DFT results

When the (100) surface of Ti2Mo3 (space group C2/m) (12.7 Å film) is calculated with RPBE (remark: doubtful: it includes the strain energy of another functional's geometry), the surface energy σ is 2.3 J m-2.